DFT results

an antipolar o-HfO2 (100) film (Pbca, freestanding, 6 cation layers thick) (both surfaces with 1 × (2 F in place of one O) per 26 Å² cell each, indexed to a 10.0 Å × 5.2 Å × 5.0 Å cell) was studied in r2SCAN+rVV10 (remark: the same calculation in HSE06 missed its lab check; the k-mesh can miss a band edge), where its ionisation potential from the bulk valence band maximum averaged over the two faces equals 9.21 eV.
Within HSE06 on r2SCAN+rVV10 geometries, an isolated slab with 3 metal-atom layers built from bulk ferroelectric Pca21 Hf0.5Zr0.5O2 in the (111) orientation ([001] polar axis, Hf and Zr on alternating atomic planes, coverage per 45 Å² of 1 OH⁻ (positive face) and 1 H⁺ (negative face)) (remark: this method missed its lab check; sensitive to the arrangement of H; the k-mesh can miss a band edge) is found to have an ionization energy (IE) from the bulk VBM at the face with positive polarization charge of 7.70 eV and an ionization energy from the bulk VBM at the negative polar surface of 7.25 eV.
a free-standing (-101) film of 3 cation layers cut from monoclinic (P21/c) ZrO2 (bare) was studied in r2SCAN+rVV10 (remark: not checked against measurements; the film left that phase as it relaxed, and what it became depends on the search; the k-mesh can miss a band edge), where its average ionization potential of the two surfaces equals 7.12 eV, its E_ea averaged over the two sides equals 2.94 eV and its theoretical band gap (counting any surface states) equals 4.18 eV.
an M-phase (P21/c) ZrO2 (-111) film with 6 layers of metal ions and vacuum on both sides (clean film with 2 Al on the Zr sublattice and 1 O vacancy per cell (A = 44 Å²), Al in the second-outermost cation layer) was studied in one-shot HSE06 on r2SCAN+rVV10 orbitals and geometries (remark: not checked against measurements; the k-mesh can miss a band edge), where its ionisation potential of the dopant-side surface equals 7.39 eV, its IP (far surface) equals 7.60 eV, its electron affinity (E_vac − E_C), near-dopant face equals 2.15 eV, its EA (far face) equals 2.35 eV and its theoretical band gap (counting any surface states) equals 5.24 eV.